Simulation summary

- Ca<sub>6</sub>IrZn (space group Amm2, no. 38): r2SCAN meta-GGA net magnetic moment μ 0.04 μB/atom